Compound; Symmetry; System; Method; Remark; Surface energy [J/m²]
InN4NbZn2(001) surface; #121; -; r²SCAN+rVV10; -; 1.88
CoGa2Ru(331) surface; #225; -; r2SCAN; -; 1.77
tetragonal spinel Cr2CuO4(103) surface; -; -; r²SCAN+U; may be polar; 1.54
Ti3WN6; Ia-3; (111) surface; r2SCAN; -; 1.13
Al2Be2La4O11(101) surface; #5; -; r2SCAN; -; 1.30
AcB2CNi2(112) surface; #139; no spin; r2SCAN; -; 1.04
La2O10Ti3Tl2(001) surface; #139; -; r²SCAN+U+rVV10; -; 0.25
Br4Ge3Se4(210) surface; #111; -; r²SCAN+rVV10; -; 0.09
Bi2K6O(10-1) surface; #15; -; r²SCAN+rVV10; -; 0.28
Ir3LaNi2(30-31) surface; #191; no spin; r2SCAN; -; 2.22
CuGaTe4Zn2(210) surface; #31; -; r2SCAN; -; 0.31
AlCu(111) surface; #51; -; r2SCAN; -; 1.07
Se4SiSn2(310) surface; #62; -; r2SCAN; perhaps lowered by a distortion; 0.18
GeNNb2(011) surface; #63; -; r2SCAN; -; 1.30
Al4Fe3Mn(110) surface; #123; -; r2SCAN; -; 1.83
B6BrCs2KO10(010) surface; #8; -; r2SCAN; -; 0.89
CaPbMgTe3; P3m1; (01-11) surface; r²SCAN+rVV10; -; 0.48
N4SiSnZn2(010) surface; #33; -; r²SCAN+rVV10; -; 1.90
Cu16Nb12O48Ta3W(021) surface; #5; -; r2SCAN; -; 0.66
Ti19C16O4; P-3m1; (0001) surface; r2SCAN; -; 0.04
Nb3O6Tl(0001) surface; #148; -; r²SCAN+rVV10; -; 0.28
Zn19S18; P-4m2; (101) surface; r2SCAN; may be polar; 0.56
Ca3CdF8(221) surface; #221; -; r2SCAN; -; 0.60
Li3NaSe3TeTi(310) surface; #62; -; r²SCAN+rVV10; may be polar; 0.41